Simulation summary

crystal, system, theory, result
gaseous tBuCOOH⁺, "doublet, cation of: pivalic acid", ωB97X-D3(BJ), Hirshfeld spin population per CH3 group (minimum value) 0.01; highest Hirshfeld spin density on any one CH3 group 0.08; lowest Hirshfeld spin population on one C atom that bears no H 0.11; highest Hirshfeld spin population on one C atom that bears no H 0.17; integrated spin density on the OH fragment (Hirshfeld partitioning) 0.04; spin population (Hirshfeld) on the O atom with no O–H bond 0.51
gaseous AcOEt⁺, "doublet, cation of: ethyl acetate", ωB97X-D3(BJ), Hirshfeld spin population per CH3 group (minimum value) 0.05; highest Hirshfeld spin density on any one CH3 group 0.09; integrated spin density on the CH2 fragment (Hirshfeld partitioning) 0.01; lowest Hirshfeld spin population on a single O atom 0.03; max. Hirshfeld spin on any one O atom 0.79; spin population (Hirshfeld) on the C atom with no C–H bond 0.04